| formula | symmetry | system | theory | result |
|---|---|---|---|---|
| Al2In2N3Sb | P3m1 | pressure: 1 GPa | r2SCAN+D3(BJ) | relative change in volume ΔV/V0 -1.305 % |
| CHfV | P3m1 | - | MACE-MPA-0 (machine-learned potential) | formation energy -0.48 eV/atom |